| formula | case | theory | length of the new Ge-N bond in the product [Å] |
|---|---|---|---|
| (0001)-oriented beta-Si₃N₄ with surface concentrations of 6.0 NH₂/nm2 and 6.0 NH/nm2 | reaction N-H* + Ge(OEt)4 → N-Ge(OEt)3* + EtOH (first ligand exchange), periodic cell with a 1.50 nm² cross section | r2SCAN+rVV10 | 1.79 |